Computed values

r2SCAN predicts that monoclinic PbSnSSe in Pm (remark: doubtful: it includes the strain energy of another functional's geometry) has a ΔHf of -0.6 eV/atom.
r2SCAN gives the (010) surface of monoclinic La4Bi2AsN2 in C2/m (4.2-Å-thick slab) a surface energy per unit area of 0.7 J m-2.
r²SCAN+rVV10 gives a 2D sheet of monoclinic Ge2ZrF8 in C2/m (number of layers: 3) (remark: doubtful) a hole effective mass mh* harmonically averaged over directions of 1.715 m_0.
HSE06 gives Ir8ZnSn15 in F-43m an electronic density of states near the Fermi level (within about 0.4 eV) of 0.375 states/eV per atom.
PET-OMat-S (machine-learned potential) gives WPt2 in P6/mmm a mean atomic volume of 16 Å³/atom.
Stillinger-Weber (force field) predicts that Hg2Zn8S2Te5Se3 in C2 has a mean atomic volume of 26 Å³/atom.
PET-OMat-S (machine-learned potential) gives neutral Ni on the Sn site (6-fold site) in rhombohedral Ni3Sn4 in R-3m (28-atom supercell, Sn-rich conditions) a defect formation enthalpy ΔHf of 2.4 eV.
PBEsol predicts that the (100) surface of orthorhombic Sc3SeS2 in Immm (3.7-Å-thick slab) has a surface energy per unit area of 1.0 J m-2.
EAM (force field) predicts that rhombohedral ZrPtNi3Pd in R3m has an incompressibility of 194 GPa.
HSEsol+SOC predicts that Sn2Si5 in P1 has an electronic density of states near the Fermi level (within about 0.4 eV) of 0.051 states/eV per atom.
PET-OMat-S (machine-learned potential) gives orthorhombic BaCa2Sn in Cmcm a lowest optical phonon frequency at Γ (imaginary shown as negative) of 41.13 cm^-1.
r2SCAN predicts that Sc replacing Zr (13-fold site) in monoclinic Co2Zr3Si4 in C2/m (substitution level 1/9) has an electronic density of states near the Fermi level (within about 0.4 eV) of 0.550 states/eV per atom.